Task: estimate the r²SCAN+rVV10 result for the reaction PH2* → PH* + H* (decomposition of an adsorbed fragment; the group's H moves to a surface C atom that is bonded to its site) at two bonded surface atoms (C-PH2 and bare C) on otherwise hydrogen-covered diamond (110) surface (1.07 nm² cell).
Answer: transition-state shift in the cell's outward dipole with respect to the surface before the reaction step -0.06 e Å and dipole change Δp along the outward normal, adsorbed products vs. surface before the step -0.03 e Å

Task: estimate the rev-vdW-DF2 on r²SCAN+rVV10 geometries result for one strontium atom on an unsupported 1T-ZrS2 monolayer with two sulfur vacancies, one on each side, at the closest possible distance (remark: the same calculation in r2SCAN+rVV10 missed its lab check; includes a lasting relaxation of the sheet; the empty opening is metastable).
Answer: E_b at the lowest-energy site, relative to the free atom (positive = bound) 3.54 eV, ΔE_TS for atom permeation, referenced to the gas-phase atom -1.90 eV, relative energy of the deepest site (zero: adatom on pristine sheet) 0.24 eV and energy at the through-sheet saddle point with respect to an adatom on the defect-free sheet 1.88 eV

Task: estimate the ωB97X-D3(BJ) result for the saddle point for the gas-phase RhF6 + CH3CH2OH → Rh(CH3CH2O)F5 + HF protonolysis reaction (doublet path, step 2 of 2) (remark: spin-contaminated).
Answer: r_Rh–F (bond cleaved in the reaction) 2.20 Å, Mayer bond order of the reaction's scissile Rh–F bond 0.28, r_H–O (bond cleaved in the reaction) 2.11 Å, Mayer bond order of the reaction's scissile H–O bond 0.00, Rh–O distance (bond formed in the reaction) 2.34 Å and Mayer bond order (MBO) of the Rh–O bond created during the reaction 0.33

Task: estimate the PBEsol on HSE06 geometries result for magnesium substituting for hafnium adjacent to lanthanum substituting for hafnium in hafnium(IV) oxide in Pca2_1 (charge 0, spin 1/2, about C1 symmetry, nucleus: Hf with 7 O at 2.05 to 2.22 Å, 2.17 Å from the atom with the most spin) (remark: the electron may be partly the host's own).
Answer: local spin population from Voronoi analysis -0.010 electrons